CdZn4O5 [I4/mmm]; HSE; calculated energy gap: 1.42 eV
FeAu [Pm-3m]; rSCAN (remark: not the ground state; doubtful: it includes the strain energy of another functional's geometry); ΔEf: 0.25 eV per atom